Task: estimate the HSE06 hybrid DFT result for an interstitial H atom ($\mathrm{H_{i}}$) in c-boron nitride (charge 0, spin 1/2, about C3v symmetry, nucleus: N with 4 B at 1.55 to 1.56 Å, 3.66 Å from the atom with the most spin, mean of 3 alike).
Answer: a$_{iso}$(¹⁴N) 8.52 MHz, dipolar hyperfine coupling T of ¹⁴N (A∥ = A$_{iso}$ + 2T) 0.47 MHz, e²Qq/h (¹⁴N) -0.24 MHz, nuclear quadrupole coupling asymmetry η 0.14, spin density integrated over the atom's Voronoi cell 0.009 electrons and s-projected spin magnetization within the atom's PAW sphere 0.003 electrons

Task: estimate the DD-PBE0 on HSE06 geometries result for Pt on Si's site in beta-Si3N4 [P63/m] (charge +1, spin 1/2, about Cs symmetry, nucleus: N with 2 Si at 1.72 to 1.74 Å and 1 Pt at 1.96 Å, 1.96 Å from the atom with the most spin, mean of 2 alike).
Answer: a$_{iso}$(¹⁴N) 3.73 MHz, dipolar hyperfine coupling T of ¹⁴N (A∥ = A$_{iso}$ + 2T) 8.45 MHz, e²Qq/h (¹⁴N) 3.81 MHz and spin density integrated over the atom's Voronoi cell 0.137 electrons

Task: estimate the DD-PBE0 on HSE06 geometries result for Ga-site Co ($\mathrm{Co_{Ga}}$) in wurtzite gallium nitride (charge 0, spin 2, about Cs symmetry, nucleus: N with 1 Co at 1.94 Å and 3 Ga at 1.94 to 1.96 Å, 1.94 Å from the atom with the most spin).
Answer: a$_{iso}$(¹⁴N) 6.59 MHz, dipolar hyperfine coupling T of ¹⁴N (A∥ = A$_{iso}$ + 2T) 1.61 MHz, e²Qq/h (¹⁴N) -0.41 MHz and spin density integrated over the atom's Voronoi cell 0.205 electrons

Q: What does HSE06 hybrid DFT give for a nitrogen–aluminum divacancy ($\mathrm{V_{N}}$–$\mathrm{V_{Al}}$) in wurtzite aluminum nitride (charge +3, spin 3/2, about Cs symmetry, nucleus: N with 3 Al at 1.88 to 1.90 Å, with the most spin, mean of 3 alike) (remark: a state with opposed spins is lower; the ground state is unsure)?
A: The a$_{iso}$(¹⁴N) is 8.60 MHz, the dipolar hyperfine coupling T of ¹⁴N (A∥ = A$_{iso}$ + 2T) is 12.6 MHz, the e²Qq/h (¹⁴N) is 5.80 MHz, the nuclear quadrupole coupling asymmetry η is 0.02, the spin density integrated over the atom's Voronoi cell is 0.857 electrons and the s-projected spin magnetization within the atom's PAW sphere is 0.020 electrons.

Q: What does r2SCAN on HSE06 geometries give for the H–Al complex ($\mathrm{H_{i}}$–$\mathrm{Al_{Si}}$) in sinoite (disilicon dinitride oxide) (charge +1, spin 1/2, about C1 symmetry, nucleus: N with 3 Si at 1.72 to 1.76 Å, 2.76 Å from the atom with the most spin) (remark: in a test radical the isotropic part was over 25% off the all-electron value)?
A: The a$_{iso}$(¹⁴N) is 5.49 MHz and the dipolar hyperfine coupling T of ¹⁴N (A∥ = A$_{iso}$ + 2T) is 3.08 MHz.

Task: estimate the HSE06 hybrid DFT result for the vacancy–N complex ($\mathrm{V_{O}}$–$\mathrm{N_{O}}$) in argutite (germanium dioxide) (charge +2, spin 1/2, about C2v symmetry, nucleus: N with 3 Ge at 1.86 to 2.11 Å, part of the defect and with the most spin).
Answer: a$_{iso}$(¹⁴N) 36.9 MHz, dipolar hyperfine coupling T of ¹⁴N (A∥ = A$_{iso}$ + 2T) 43.1 MHz, e²Qq/h (¹⁴N) 2.85 MHz, nuclear quadrupole coupling asymmetry η 0.03, spin density integrated over the atom's Voronoi cell 0.894 electrons and s-projected spin magnetization within the atom's PAW sphere 0.025 electrons

Task: estimate the r2SCAN on HSE06 geometries result for the vacancy–N complex ($\mathrm{V_{O}}$–$\mathrm{N_{O}}$) in rutile tin dioxide (charge +2, spin 1/2, about C2v symmetry, nucleus: N with 3 Sn at 2.07 to 2.25 Å, part of the defect and with the most spin) (remark: in a test radical the isotropic part was over 25% off the all-electron value).
Answer: a$_{iso}$(¹⁴N) 61.4 MHz and dipolar hyperfine coupling T of ¹⁴N (A∥ = A$_{iso}$ + 2T) 41.9 MHz